Compound & Space group & System & Method & Remark & ΔE_f [eV atom⁻¹] \\
\hline
ZrSi5N8 & F-43m & - & PET-OMAD-S (machine-learned potential) & - & -1.08 \\
WReSe2Te2 & P-6m2 & - & PBE & doubtful: it includes the strain energy of another functional's geometry & -0.02 \\
HfSSe & P3m1 & P3m1 ordering, 38% unlike pairs & MACE-MPA-0+D3(BJ) (machine-learned potential) & - & -1.53 \\
indium gallium aluminum nitride InGaAlN3 & I4mm & - & SevenNet-0 (machine-learned potential) & - & -0.28 \\
CsTiTeSe & Pmm2 & - & MACE-MPA-0 (machine-learned potential) & - & -0.83 \\
ordered WS1.25Se0.75 & P3m1 & - & PBE+D3(BJ) & - & -0.80 \\
LaB12Sn & P4/mmm & - & PBEsol & - & -0.17 \\
ThIrIn & P-62m & - & LAK & doubtful: it includes the strain energy of another functional's geometry & -0.92 \\
Au3In3Sb2 & Pmm2 & - & TPSS & doubtful: it includes the strain energy of another functional's geometry & 0.00 \\
potassium iron hafnium oxide KFeHf2O6 & Pmmm & - & PBE & doubtful: it includes the strain energy of another functional's geometry & -2.58 \\
ordered In0.75Ga0.25Te & I-42m & - & LDA & - & -0.27 \\
europium magnesium antimonide Eu3Mg3Sb4 & I-43d & - & PBE+U & - & -0.62 \\
Hf3Si3N8 & C2 & - & SevenNet-0 (machine-learned potential) & - & -1.26 \\
strontium scandium niobium oxide Sr2ScNbO6 & P4/mmm & - & WC & doubtful: it includes the strain energy of another functional's geometry & -3.38 \\
tantalum lithium sulfide TaLiS2 & P63/mmc & - & PBE & - & -1.06 \\
AlBCS & P3m1 & - & rVV10 & - & 0.10 \\